First-principles data

According to GGA-PBE, AuBaCsPt (space group P21/m) has a magnetic moment per atom of 0.0 μB per atom.

According to GGA-PBEsol, InO3Sm (space group R-3) (remark: 4f moments left out) has a magnetic moment per atom of 0.0 μB per atom.

According to r²SCAN, HfNF (space group Fdd2) has a magnetic moment per atom of 0.0 μB per atom.

At the r²SCAN level, KO2Sc (space group R-3m) shows a magnetic moment per atom of 0.0 μB per atom.